According to DFT-r2SCAN, NiCu3Al6 (P3m1, No. 156) has a C11 of 231 GPa, a C12 of 83.7 GPa, a C13 of 54.4 GPa, a C33 of 282 GPa, a C44 of 69.9 GPa and a C14 of 15.8 GPa.
At the DFT-r2SCAN level, HoAlO3 perovskite shows a C44 of 148 GPa, a C55 of 110 GPa and a C66 of 175 GPa.